{"compound": "clean TiN(100) surface", "system": "Mo(CO)6 adsorbed on a full inhibitor layer of bis(dimethylamino)dimethylsilane (bound by SiMe2(NMe2)2 → SiC4H12N* + C2H6N*; 1.1 per nm²), 1.78 nm² supercell", "method": "optB88-vdW//r²SCAN+rVV10", "remark": "not checked against measurements", "non-dissociative adsorption energy (negative if bound) [eV]": -0.76}
{"compound": "(2×1)-O/W(110) with 1/2 ML of O at 3-fold sites", "system": "tetrakis(dimethylamido)hafnium adsorbed on a full inhibitor layer of (dimethylamino)trimethylsilane (bound by SiMe3(NMe2) → SiC3H9* + C2H6N*; 1.2 per nm²), 1.70 nm² supercell", "method": "r²SCAN+rVV10", "remark": "not checked against measurements", "non-dissociative adsorption energy (negative if bound) [eV]": -0.91}
{"compound": "clean Ru(0001)", "system": "HfCl4 adsorbed on a full inhibitor layer of benzenethiol (bound by PhSH → C6H5S* + ½ H2; 1.9 per nm²), less one molecule per cell,, 1.57 nm² supercell", "method": "r²SCAN+rVV10", "remark": "not checked against measurements", "non-dissociative adsorption energy (negative if bound) [eV]": -2.97}
{"compound": "non-crystalline SiO₂ with 4.1 surface OH groups per square nanometer", "system": "dicarbonyl(methylcyclopentadienyl)(nitrosyl)molybdenum adsorbed on a full inhibitor layer of (dimethylamino)trimethylsilane (bound by SiMe3(NMe2) + H* → SiC3H9* + C2H7N; 2.8 per nm²), 1.45 nm² supercell", "method": "HSE06-D3(BJ)//r²SCAN+rVV10", "remark": "not checked against measurements; one patch of a glass that a learned potential made; the slab has a lower form", "non-dissociative adsorption energy (negative if bound) [eV]": -0.65}
{"compound": "clean Cu(111)", "system": "bis(2,4-dimethylpentadienyl)ruthenium adsorbed on a full inhibitor layer of butanethiol (bound by BuSH → C4H9S* + ½ H2; 6.1 per nm²), 1.48 nm² supercell", "method": "rev-vdW-DF2//r²SCAN+rVV10", "remark": "not checked against measurements", "non-dissociative adsorption energy (negative if bound) [eV]": -0.38}
{"compound": "a-HfO₂ surface covered with fluorine at 6.7 atoms/nm²", "system": "bis(cyclopentadienyl)ruthenium adsorbed, 1.19 nm² supercell", "method": "optB88-vdW//r²SCAN+rVV10", "remark": "not checked against measurements; one patch of a glass that a learned potential made; the slab has a lower form", "non-dissociative adsorption energy (negative if bound) [eV]": -1.14}
{"compound": "amorphous Si3N4 with 4.3 NH2 and 4.3 NH per nm², carrying the product of N-H* + Ru(dmpd)2 → N-Ru(dmpd)* + Hdmpd", "system": "H2 adsorbed, 1.16 nm² supercell", "method": "optB88-vdW//r²SCAN+rVV10", "remark": "not checked against measurements; one patch of a glass that a learned potential made; the precursor's own reaction is doubtful; the slab has a lower form", "non-dissociative adsorption energy (negative if bound) [eV]": -0.07}
{"compound": "amorphous WO3 with 4.1 OH per nm² (a model of tungsten's native oxide)", "system": "MoCl5 adsorbed on a full inhibitor layer of 3-hexyne (bound by hexyne + H* → C6H11*; 2.7 per nm²), 1.46 nm² cell", "method": "optB88-vdW//r²SCAN+rVV10", "remark": "not checked against measurements; one patch of a glass that a learned potential made", "non-dissociative adsorption energy (negative if bound) [eV]": -0.96}
{"compound": "(2×1)-O/Mo(110) with 1/2 ML of O at 3-fold sites", "system": "MoCl5 adsorbed on a full inhibitor layer of butanethiol (bound by BuSH → C4H9S* + ½ H2; 5.0 per nm²), 1.82 nm² supercell", "method": "r²SCAN+rVV10", "remark": "not checked against measurements; the adsorbed precursor is ionized, so this holds only at about one per cell", "non-dissociative adsorption energy (negative if bound) [eV]": -1.64}
{"compound": "OH-terminated disordered RuO₂ layer on Ru(0001) at 3.8 OH/nm², modelling native ruthenium oxide", "system": "3-hexyne adsorbed, 1.57 nm² supercell", "method": "r²SCAN+rVV10", "remark": "not checked against measurements; one patch of a glass that a learned potential made", "non-dissociative adsorption energy (negative if bound) [eV]": -1.39}
{"compound": "bare Co(0001)", "system": "dicarbonyl(cyclopentadienyl)cobalt adsorbed on a full inhibitor layer of aniline (bound by aniline → C6H6N* + ½ H2; 2.0 per nm²), 1.47 nm² cell", "method": "optB88-vdW//r²SCAN+rVV10", "remark": "not checked against measurements; the inhibitors move aside, over an unknown barrier", "non-dissociative adsorption energy (negative if bound) [eV]": -0.94}
{"compound": "wz-CoO(0001) with 5.7 bridging OH nm⁻², as a model of the native oxide on cobalt", "system": "MoO2Cl2 adsorbed on a full inhibitor layer of butylphosphonic acid (bound by BuPO3H2 → PC4H10O3* + H*; 2.8 per nm²), 1.40 nm² supercell", "method": "rev-vdW-DF2//r²SCAN+rVV10", "remark": "not checked against measurements; includes a rearrangement of the surface; this method nearly closes the oxide's gap", "non-dissociative adsorption energy (negative if bound) [eV]": -0.90}
{"compound": "hydroxylated hexagonal La₂O₃(0001) slab with a surface OH concentration of 10.0 nm⁻²", "system": "MoO2Cl2 adsorbed, 1.20 nm² supercell", "method": "optB88-vdW//r²SCAN+rVV10", "remark": "not checked against measurements; includes a surface proton's move; the slab has a lower form; the surface has many forms, and lower ones may exist", "non-dissociative adsorption energy (negative if bound) [eV]": -2.92}